monoclinic GaB₃Sb₂As₂ (space group Cm), uniaxial [010] strain of -1% by r²SCAN -> calculated band gap 0.0 eV
trigonal CaScAu₂Ga₂ (space group P-3m1), P = 2 GPa by r²SCAN -> lowest optical phonon at the zone centre (negative if imaginary) 69.05 cm⁻¹
tetragonal TaMoN (space group P4/nmm) by r²SCAN -> density of states within about 0.2 eV of the Fermi level 0.255 states/eV per atom
tetragonal Cr₂Ru₅Ir (space group I4/mmm) by r²SCAN (remark: not the ground state; doubtful: the cells may be in different spin or electronic states, so their differences needn't come from the stated change) -> highest zone-centre vibration of the computed cell 265.7 cm⁻¹
rhombohedral InGaAl₂N₄ (space group R-3m), uniaxial [0001] strain of -2% by r²SCAN -> lowest optical phonon at the zone centre (negative if imaginary) 126.1 cm⁻¹, mean lattice thermal conductivity at 300 K 12.58 W/(m K), lattice thermal conductivity across the c axis at 300 K 13.56 W/(m K), lattice thermal conductivity along the c axis at 300 K 10.61 W/(m K), mean lattice thermal conductivity at 300 K with a single isotope of each element 12.62 W/(m K)
tetragonal MnPt₈ (space group I4/mmm), under +4.5% shear between [100] and [001] by MACE-MPA-0 (machine-learned potential) (remark: without LO-TO splitting) -> highest zone-center phonon 208 cm⁻¹
trigonal InGa₅Bi₆ (space group P3m1), P = 8 GPa by optPBE-vdW (remark: without LO-TO splitting) -> highest zone-center phonon 210 cm⁻¹
orthorhombic CsRbAgSb (space group Ama2) by r²SCAN -> volume 40 Å³ per atom